compound  symmetry  theory  remark  formation energy per atom [eV atom⁻¹]
Hf3Si  Pm-3m, cubic  DFT (r2SCAN)  -  -0.29
Ag4Cu4BiSb3  P-43m, cubic  PBEsol+D3(BJ)  doubtful: it includes the strain energy of another functional's geometry  0.11